compound & space group & case & method & remark & result \\
\hline
Pd7SnSb2 & I4/mmm & neutral Va_{Pd} defect (8-fold site), 30-atom cell & DFT (r2SCAN) & - & mean outward shift of the defect site's first shell of neighbours -0.030 Å; largest shift of a host atom 0.060 Å \\
CrTi2ZrN4 & R3m & (11-20) surface, 7.6 Å film & HISS & - & net moment 0.4 μB per atom \\
HfTe & - & (11-20)-oriented film, about 7 Å thick, with S for the outermost Te & DFT (r2SCAN) & - & ionization potential 3.5 eV \\
Mg2C3 & Pnnm & - & MS-PBEl & - & calculated band gap 1.9 eV \\
ZrSn4S4Se6 & P3m1 & neutral Se vacancy (site 5 of 6), 45-atom cell & r2SCAN+rVV10 & doubtful: the moment doesn't fit the electron count, so bands are partly filled on this k-mesh & calculated widest gap near the Fermi level 0.420 eV; calculated gap between filled and empty levels 0.000 eV \\
germanium(II) oxide & - & As_{O} defect in a sheet, 6.25% As & r2SCAN+SOC & - & calculated widest gap near the Fermi level 2.138 eV; calculated gap between filled and empty levels 0.000 eV \\
VP2O7 & C2/c & Nb_{V} defect, 1 in 4 & DFT (PBEsol) & - & net spin moment of the cell 4 μB; largest spin moment on one atom 0.826 μB \\
In2Al4N5As & P3m1 & neutral Va_{Al} defect (site 2 of 4), 48-atom cell, from the pure elements & PET-OMat-S (machine-learned potential) & - & defect formation energy 0.5 eV \\
Ti8HfVGe6 & I-42m & - & DFT (r2SCAN) & - & volume 16 Å³ per atom \\
Hf3TiO8 & Pm & P substituting for O (site 4 of 8), 1 in 32 & GW (G0W0@r2SCAN) & doubtful & calculated widest gap near the Fermi level 1.410 eV \\
CdIn4As4Se & R3m & Ge_{As} defect (site 1 of 4), 1 in 16 & vdW-DF2 & doubtful: the moment doesn't fit the electron count, so bands are partly filled on this k-mesh & net spin moment of the cell 0.636 μB; largest spin moment on one atom 0.109 μB \\
Hf2Pd9Bi & P4/mmm & - & HISS & - & density of states within about 0.4 eV of the Fermi level 0.279 states/eV per atom \\